First-principles data

[PET-OMat-S (machine-learned potential)] MnP-type palladium monogermanide (space group Pnma, #62), (001)-oriented surface, slab thickness = 12.4 Å: surface energy = 1.00 J/m2
[PBEsol] V2MnFe (space group P4/mmm, #123): net magnetic moment = 0.13 μB/atom